Calculated properties

oxygen vacancy near the a-HfO2/a-In3GaZn2O8 interface, at a depth of 0.5 Å in amorphous In3GaZn2O8 from interface 1; HISS (remark: one site in one model; the glass itself may hold the carrier; a lower structure may be missing; the same calculation in HSE06 missed its lab check); transition level above valence band of amorphous In3GaZn2O8 (+2/0) 2.32 eV
monoclinic zirconia, vacancy–hydrogen defect pair (V_{O}–H_{i}), charge +1, at a 3-fold site of O, C1 symmetry, local vibrational mode: the highest of 2; DFT (r2SCAN) (remark: the H fills the vacancy); share of the mode's kinetic energy (on the defect's H) 0.98